First-principles data

Crystal	Symmetry	experiment	Theory	Remark	E_form [eV/atom]
PtPd2Al	I4/mcm	-	MACE-MPA-0 (machine-learned potential)	-	-0.7
SnSiS2Te2	P21	-	HSE06+D3(BJ)	-	-0.3
TiCo7	Fm-3m	-	MACE-MPA-0 (machine-learned potential)	-	-0.1
BaSrCa2Zn2Te6	Amm2	-	r²SCAN+D3(BJ)	-	-1.5
FeNiO3	R-3	-	LDA	doubtful: it includes the strain energy of another functional's geometry	-1.3
BeZn2STe2	P63mc	-	WC	doubtful: it includes the strain energy of another functional's geometry	-0.5
Ca4La4IrRu	I4/mmm	-	r²SCAN	-	-0.3
Ni2GeO6	C2/m	-	RPA@r²SCAN	-	-1.0
Sn4SiGe3	P3m1	-	PBEsol	-	0.1
Cs2Sb2STe2Se	P1	-	optB86b-vdW	doubtful: it includes the strain energy of another functional's geometry	-0.6
Ba3Fe2PbS9	P-3m1	-	PBEsol	-	-0.9
Ti4C5	I4/m	-	TM	-	-0.1
LaMnAsO6	P312	-	r²SCAN	-	-2.4
Sc2InAlN4	P3m1	-	PBEsol	-	-1.2
Y2AuIn	P4/mmm	-	r²SCAN+rVV10+SOC	-	-0.8
ScTi2Si2	P4/mbm	-	optB88-vdW	-	-0.6
SrTl2P2	P63/mmc	-	r²SCAN	-	-0.5
MgBe7S5Se3	P3m1	-	r²SCAN	-	-1.1
RuMoCN	Amm2	-	r²SCAN+SOC	-	0.1
Ba2TiGeO6	Fm-3m	-	OFR2	-	-2.8
Nb2CN	Pmmn	-	PET-MAD-S 1.6 (machine-learned potential)	-	-0.9
HfZrTi2N4	Cmmm	-	PET-OMAD-S (machine-learned potential)	-	-1.9
SrCaMg4Si2Sn2	Amm2	-	PET-MAD-S 1.6 (machine-learned potential)	-	-0.4
SnPbGeSi	I212121	-	PET-OMAD-S (machine-learned potential)	-	0.2
ScInPbBr6	P312	-	HSE06	-	-1.4
In4GaP3As2	R3m	-	N12	-	-0.2
Sb2O2Se	I4/mmm	-	HSE06	-	-0.8
LiScC	F-43m	-	PET-OMAD-S+D3(BJ) (machine-learned potential)	-	-0.3
CsIn4I5	I4/m	-	r²SCAN	-	-0.9
YTeF	R-3m	-	PBEsol	-	-2.5
Hf6N2O	P-31m	-	PBEsol	doubtful: two programs disagree under PBEsol	-1.5
vacancy-ordered double perovskite Cs2HfBr6	Fm-3m	formation enthalpy -1793 kJ/mol (298 K)	PBEsol	-	-1.8